Computed values

[r2SCAN-L] AuSn2 in R-3m: density of states within about 0.2 eV of the Fermi energy = 0.481 states/eV per atom, average Fermi velocity = 9.400 10⁵ m/s
[r2SCAN] WHfNbO6 in P312: density of states within about 0.2 eV of the Fermi energy = 0.795 states/eV per atom
[r2SCAN] ZrTi2MoGe2 in P4mm: density of states within about 0.2 eV of the Fermi energy = 0.598 states/eV per atom, Drude plasma energy ħω_p averaged over directions = 3.709 eV, Drude plasma frequency for light polarized in the basal plane = 4.190 eV, intraband plasma frequency ω_p (E ∥ c) = 2.480 eV, orientation-averaged ρλ product = 14.41 10⁻¹⁶ Ω m², basal-plane ρλ = 11.50 10⁻¹⁶ Ω m²
[optB88-vdW] BaZnGa2Al in I-4m2: density of states within about 0.2 eV of the Fermi energy = 0.330 states/eV per atom
[LDA] RhNiCuSn in F-43m: density of states within about 0.2 eV of the Fermi energy = 0.611 states/eV per atom, average Fermi velocity = 4.514 10⁵ m/s
[r2SCAN] La4As in Pm-3m: density of states within about 0.2 eV of the Fermi energy = 1.857 states/eV per atom
[LDA] Mg3PtPd2 in P4/mmm (remark: doubtful): density of states within about 0.2 eV of the Fermi energy = 0.231 states/eV per atom
[r2SCAN+rVV10] V6Mo in R-3, biaxially strained by -3% in the (0001) plane: density of states within about 0.2 eV of the Fermi energy = 1.298 states/eV per atom, avg. in-plane stress (+ = tension) = -3.808 GPa
[optPBE-vdW] Pt3Al in Fm-3m: density of states within about 0.2 eV of the Fermi energy = 0.588 states/eV per atom, average Fermi velocity = 4.274 10⁵ m/s
[HISS] Y3Si2 in P4/mbm: density of states within about 0.2 eV of the Fermi energy = 0.730 states/eV per atom
[r2SCAN+SOC] InGa3P2Sb2 in Pm: density of states within about 0.2 eV of the Fermi energy = 0.022 states/eV per atom
[optB86b-vdW] Ba2SrCaAg in P4/mmm: density of states within about 0.2 eV of the Fermi energy = 0.967 states/eV per atom
[LDA] 1T-manganese diselenide, biaxially strained by +1.5% in the (0001) plane: density of states within about 0.2 eV of the Fermi energy = 0.683 states/eV per atom, average Fermi velocity = 2.338 10⁵ m/s, spin polarization P close to the Fermi level = -44.32 %, largest on-site spin moment = 2.853 μ_B [measured: unstrained MnSe2 (pyrite, Pa-3): ordered moment 5 μB (for Mn)]
[r2SCAN] AuIn2Sn2Sb in R-3m (remark: doubtful): density of states within about 0.2 eV of the Fermi energy = 0.383 states/eV per atom
[r2SCAN] CaScLi2Ga2 in P-3m1: density of states within about 0.2 eV of the Fermi energy = 0.553 states/eV per atom
[HSE06] TiAu4Ag in C2/m (remark: doubtful: the cells may differ in a second way, such as a distortion that only some of them made, so their differences needn't come from the stated change): density of states within about 0.2 eV of the Fermi energy = 0.421 states/eV per atom
[r2SCAN] Er3InO in Pm-3m: density of states within about 0.2 eV of the Fermi energy = 1.412 states/eV per atom, spin polarization P close to the Fermi level = -72.11 %, largest on-site spin moment = 2.611 μ_B
[PBEsol] TiZrWN3 in P-6: density of states within about 0.2 eV of the Fermi energy = 0.519 states/eV per atom, isotropic shear modulus μ (Hill approximation) = 191.2 GPa, E_VRH = 474.0 GPa, c11 = 532.1 GPa, c12 = 206.2 GPa, c13 = 124.2 GPa
[optB86b-vdW] Ru2Si in P-62m: density of states within about 0.2 eV of the Fermi energy = 0.749 states/eV per atom
[HSE12s] SrHg2Al2 in I4/mmm: density of states within about 0.2 eV of the Fermi energy = 0.319 states/eV per atom
[HSE06] W2Ta3 in C2/m: density of states within about 0.2 eV of the Fermi energy = 0.674 states/eV per atom, isotropic shear modulus μ (Hill approximation) = 74.07 GPa, E_VRH = 202.0 GPa, VRH Poisson's ratio = 0.364, longitudinal sound velocity v_l (polycrystalline) = 4.415 km s⁻¹, shear sound speed (polycrystalline) = 2.042 km s⁻¹ [measured: Ta0.6W0.4 (alloy, Im-3m): Young's modulus 290 GPa (polycrystal, powder metallurgy, read from smoothed curve)]
[OFR2] Hf4Ru in I4/m, pressure: 6 GPa: density of states within about 0.2 eV of the Fermi energy = 1.051 states/eV per atom
[sX-LDA] HfZr2Cu in P4/mmm, biaxially strained by +1.6% in the (001) plane: density of states within about 0.2 eV of the Fermi energy = 0.846 states/eV per atom, average Fermi velocity = 3.283 10⁵ m/s
[OFR2] PdNiGe2Si2 in R-3m, on the lattice of CoNiGe2Si2: density of states within about 0.2 eV of the Fermi energy = 0.316 states/eV per atom
[HSEsol] ScZrN in P-6m2, biaxially strained by -0.75% in the (11-20) plane: density of states within about 0.2 eV of the Fermi energy = 0.213 states/eV per atom, ΔE vs. the undeformed cell = 1.656 meV per atom, avg. in-plane stress (+ = tension) = -2.311 GPa
[HSE06] Ti6AuPd in Pm-3: density of states within about 0.2 eV of the Fermi energy = 0.768 states/eV per atom
[r2SCAN] PtPd2Cd in P4/mmm: density of states within about 0.2 eV of the Fermi energy = 0.818 states/eV per atom, average Fermi velocity = 3.935 10⁵ m/s
[SOGGA11] ZrVPb in I4/mmm, on the lattice of ZrVSb: density of states within about 0.2 eV of the Fermi energy = 0.814 states/eV per atom
[SCAN+rVV10] TaRu5Si4 in P4/mmm, pressure: 2 GPa: density of states within about 0.2 eV of the Fermi energy = 0.329 states/eV per atom
[PBEsol] MnSn in P2_13: density of states within about 0.2 eV of the Fermi energy = 0.554 states/eV per atom, spin polarization P close to the Fermi level = -32.07 %, largest on-site spin moment = 2.408 μ_B
[BLYP] Co2NiSn4 in R-3m: density of states within about 0.2 eV of the Fermi energy = 0.741 states/eV per atom
[r2SCAN] WC-type zirconium monosulfide: density of states within about 0.2 eV of the Fermi energy = 0.084 states/eV per atom